Calculated properties

We ran r2SCAN+rVV10 on the reaction MoOCl4 → MoOCl3* + Cl* (dissociative adsorption) on clean Pt(111) (slab model with a 1.07 nm² lateral cell) (remark: its electronic state is in doubt) and found that its zero-point correction to E_ads before reaction is 0.00 eV.
We ran ωB97X-D3(BJ) on the complex between the products Ta(CH3O)4Cl and CH3OH of the gas-phase Ta(CH3O)5 + HCl protolysis (singlet state) and found that its d(H–O) for the bond formed by the reaction is 0.97 Å and its Mayer bond order for the hydrogen–oxygen bond established in the course of the reaction is 0.92.
When Ga vacancy near the pseudomorphic Al0.25Ga0.75N/GaN(0001) interface (4.2 Å into Al0.25Ga0.75N from interface 1, Ga-face (0001) GaN against Al0.25Ga0.75N, site bonded to 4 N) is calculated with HISS (remark: one site in one model; the defect moves or rebonds away from this site; not converged with the cell's size; a broken-symmetry spin state; the same calculation in HSE06 missed its lab check), the defect effective U parameter centered on charge state +2 is -1.00 eV.
We ran r2SCAN+rVV10 on the reaction O-H* + ZnEt2 → O-ZnEt* + C2H6 (first ligand exchange) on OH-covered a-HfO2 with 6.7 OH nm⁻² (slab model with a 1.19 nm² lateral cell) (remark: one patch of a glass that a learned potential made) and found that its transition-state interatomic distance of the H–C bond made in the reaction is 1.46 Å, its transition-state interatomic distance of the Zn–O bond made in the reaction is 2.64 Å, its d(O–H) at the TS (bond cleaved) is 1.21 Å, its d(Zn–C) at the TS (bond cleaved) is 2.11 Å and its lower bound on the imaginary frequency of the transition state is 1027 cm^-1.
We ran r2SCAN meta-GGA on amorphous Al3O3N with one added Ag atom (charge 0 e, most stable site in each amorphous cell, cell-averaged) (remark: not checked against measurements; a learned potential made the glass) and found that its solution energy relative to bulk Ag is 2.96 eV and its insertion energy relative to an isolated Ag atom is 0.09 eV.
When a cobalt-for-boron substitution in c-BN (charge -1, spin 3/2, about Td symmetry, nucleus: N with 4 B at 1.56 to 1.58 Å, 3.0 Å from the atom with the most spin, mean of 12 alike) is calculated with HSE06 hybrid DFT, the isotropic hyperfine parameter A_iso of ¹⁴N is 0.33 MHz, the ¹⁴N dipolar HFCC A_dip (A∥ = A_iso + 2A_dip) is 0.20 MHz, the ¹⁴N NQCC is -0.18 MHz, the electric field gradient asymmetry parameter is 0.73, the net spin within the atom's Voronoi cell is 0.005 electrons and the net p-electron spin within the atom's projector augmented-wave sphere is 0.003 electrons.
When the gas-phase dissociation CoCp(C2Me2)⁺ → Co(C2Me2) + Cp⁺ (C2Me2: 2-butyne) is calculated with ωB97M-V//ωB97X-D3(BJ) (remark: not checked against measurements; a ground state's spin is unsure), the dissociation energy D_0 is 5.94 eV.
When a scandium-for-zirconium substitution complexed with a tantalum-for-zirconium substitution in monoclinic ZrO2 (space group P2_1/c, No. 14) (charge -1, spin 1/2, about C1 symmetry, nucleus: O with 1 Zr at 2.02 Å, 1 Ta at 2.03 Å and 1 Sc at 2.17 Å, 2.03 Å from the atom with the most spin) is calculated with r2SCAN on HSE06 geometries (remark: in a test radical the isotropic part was over 25% off the all-electron value), the ¹⁷O isotropic hyperfine coupling constant is 1.89 MHz and the anisotropic part b of the ¹⁷O hyperfine interaction (A∥ = a_iso + 2b) is -2.16 MHz.
When a single Ni adatom at an A step (with a square microfacet) of Ti(0001) is calculated with RPBE (remark: the same calculation in r2SCAN+rVV10 missed its lab check on metal adatoms), the adsorption energy at the step foot, relative to the free atom (negative = bound) is -4.914 eV.
When a free-standing (001) film of 7 cation layers cut from polar orthorhombic (Pca21) Hf0.5Zr0.5O2 (polar axis c, Hf and Zr in alternate planes, bare, faces named by its polarization as cut) is calculated with r2SCAN+rVV10 (remark: not checked against measurements; the film left that phase as it relaxed, and what it became depends on the search), the average M–O_4c bond length on the positive polar face is 2.24 Å and the average Bader charge of O_4c on the P+ surface is -1.37 e.
When the gas-phase abstraction WH2Cp2 + O → WHCp2 + OH is calculated with ωB97X-D3(BJ), the first product's Hirshfeld charge on tungsten is 0.20 e, the newly formed O–H bond distance in product 2 is 0.98 Å, the Mayer bond order (MBO) of the newly formed O–H bond in the second product is 0.99 and the net charge on O in the second product from Hirshfeld population analysis is -0.17 e.
When a zinc-for-aluminum substitution in alpha-Al2O3 (total spin moment of 1 μB in the 0 charge state and 0 μB in the -1 charge state) is calculated with DD-r2SCAN (remark: such values missed their lab check), the E(q = 0, Req of q = -1) − E(q = 0, Req of q = 0) is 1.19 eV, the Huang–Rhys factor on the q = 0 potential energy surface, starting from the q = -1 structure is 18, the ħΩ (charge 0, 0/-1 configuration coordinate) is 55 meV, the E(q = -1, Req of q = 0) − E(q = -1, Req of q = -1) is 1.59 eV, the Huang–Rhys factor on the q = -1 potential energy surface, starting from the q = 0 structure is 23 and the ħΩ (charge -1, 0/-1 configuration coordinate) is 61 meV.
We ran LAK ΔSCF on r2SCAN geometries on an O atom (of a hydroxyl; neighbours Ga at 1.95 Å (which has 4 O), Zn at 2.00 Å (5 O), Zn at 2.22 Å (4 O); H at 1.003 Å; 1.0 Å from the defect) at interstitial H (charge +1; as a hydroxyl; nearest metals Ga at 2.3 Å, Zn at 2.4 Å, Zn at 2.5 Å, Zn at 2.7 Å and Ga at 2.9 Å) in amorphous In-Ga-Zn oxide (In:Ga:Zn = 1:3:2) (remark: a learned potential made the glass; includes a lasting rearrangement of the glass; without the cell's charged background, about 0.2 eV higher per unit of positive charge) and found that its ΔEB(O 1s) with respect to the pristine-film O average is 1.79 eV.
When randomly placed W atoms on Ta sites in Ta (space group Im-3m) (12.0 per 100 lattice sites, atoms at rest, averaged over directions) is calculated with PBEsol + Kubo-Greenwood, the residual (zero-temperature) resistivity is 4.8 μΩ·cm and the residual resistivity per unit defect concentration is 0.40 μΩ cm per % of sites.
When Al(CH3)Cl2 on the Al-terminated (10-11) surface of Ni2Al3 is calculated with optB88-vdW//rev-vdW-DF2 (remark: the same calculation in rev-vdW-DF2 missed its lab check on binding energies), the free energy of adsorption with harmonic vibrational contributions at 200 °C and 10 Pa is -1.14 eV, the free energy of adsorption with harmonic vibrational contributions at 300 °C and 10 Pa is -0.88 eV and the free energy of adsorption with harmonic vibrational contributions at 400 °C and 10 Pa is -0.63 eV.
We ran r2SCAN-D4/SMD//B3LYP-D4 with no outer waters on the aqueous conversion of [La(C2H4NO2)2(H2O)5]⁺ (capped square antiprismatic, singlet, ligand bound by 2 amine N and 2 carboxyl O) to [La(C2H4NO2)2(H2O)6]⁺ (capped square antiprismatic, singlet, ligand bound by 1 amine N and 2 carboxyl O) (balanced by liquid water; ligand, in any protonation state: glycinate) (remark: not checked against measurements) and found that its standard ΔG at 25 °C is 8.1 kJ mol⁻¹.